Computed values

| compound | symmetry | functional | result |
|---|---|---|---|
| InAlP2 | I-42d | ensemble Monte Carlo (on r2SCAN's valleys corrected by HSE06) | fall of the electrons' velocity between the field of its maximum and twice that field 8 %; maximum drift velocity of electrons 1.19 10⁷ cm/s; field at which electrons reach 90% of their maximum velocity 34 kV/cm; electron mobility along the field by Monte Carlo 630 cm²/(V s); mean energy of electrons at 100 kV/cm 0.229 eV; mean velocity of electrons over their first 50 nm at 100 kV/cm 1.42 10⁷ cm/s |
| SrZnOS | P63mc | ensemble Monte Carlo (on r2SCAN's valleys corrected by HSE06) | fall of the electrons' velocity between the field of its maximum and twice that field 29 %; maximum drift velocity of electrons 1.91 10⁷ cm/s; field at which electrons reach 90% of their maximum velocity 150 kV/cm; electron mobility along the field by Monte Carlo 190 cm²/(V s); field at the electrons' peak velocity 210 kV/cm; mean energy of electrons at 100 kV/cm 0.070 eV |
| Li2Ga3AlAs2Te4 | P-4m2 | ensemble Monte Carlo (on r2SCAN's valleys corrected by HSE06) | fall of the electrons' velocity between the field of its maximum and twice that field 19 %; maximum drift velocity of electrons 1.19 10⁷ cm/s; field at which electrons reach 90% of their maximum velocity 33 kV/cm; electron mobility along the field by Monte Carlo 510 cm²/(V s); mean energy of electrons at 100 kV/cm 0.379 eV; mean velocity of electrons over their first 50 nm at 100 kV/cm 1.76 10⁷ cm/s |
| CdCu$_2$SiSe$_3$S | Cm | ensemble Monte Carlo (on r2SCAN's valleys corrected by HSE06) | fall of the electrons' velocity between the field of its maximum and twice that field 23 %; maximum drift velocity of electrons 1.62 10⁷ cm/s; field at which electrons reach 90% of their maximum velocity 19 kV/cm; electron mobility along the field by Monte Carlo 960 cm²/(V s); field at the electrons' peak velocity 25 kV/cm; mean energy of electrons at 100 kV/cm 0.721 eV |